DFT results

formula	functional	Hf-Cl bond length in the transition state (breaking bond) [Å]	absolute value of the transition-state imaginary frequency, frozen slab [cm⁻¹]	total net Bader charge of the adsorbed species in the TS geometry [e]	E_ZPE(TS) − E_ZPE(IS) [eV]
the reaction Hf(NH2)Cl2* → Hf(NH2)Cl* + Cl* on Hf/N-terminated HfN(100)	rev-vdW-DF2	3.41	62	-0.87	-0.01
HfSi(210) surface reaction HfCl₂* → HfCl* + Cl* (Si-terminated slab, cell edges b < c < a)	rev-vdW-DF2	3.23	74	-0.15	-0.02